Computed values

When *CH2C(O)CHC(CH)O + *O → *CH2C(O)CHC(C)O + *OH on Ru(10-11) is calculated with optB88-vdW//rev-vdW-DF2 (remark: the same calculation in rev-vdW-DF2 missed its lab check), the activation barrier with respect to the separately adsorbed reactants is 1.48 eV. We ran rev-vdW-DF2 on the reaction Mo(CH2CHCH2)Cp(CO)2* + H* → MoCp(CO)2* + CH3CHCH2* on Mo(321) (remark: this method missed its lab check; the saddle is only one stage's, and another may be higher; a lower path, on which other bonds change too, may exist; the barrier may be far too high, as the path may not begin at the reactant's lowest pose; DFT didn't follow the whole path) and found that its activation barrier with respect to the separately adsorbed reactants is 2.08 eV. When the reaction Ir(CH2CHCHCH2)(Cp)* + O* → Ir(CH2CHCHCH2)* + cyclo[CH(O)CHCHCHCH]* on Ir(111) is calculated with rev-vdW-DF2 (remark: this method missed its lab check; the path may rise further; only an estimate, as no saddle converged), the activation barrier with respect to the separately adsorbed reactants is 0.96 eV. We ran optB88-vdW//rev-vdW-DF2 on the step RhCl* + H* ⟶ HCl* + Rh* on the Rh(111) slab (remark: the same calculation in rev-vdW-DF2 missed its lab check; only an estimate, as no saddle converged) and found that its activation barrier with respect to the separately adsorbed reactants is 1.49 eV.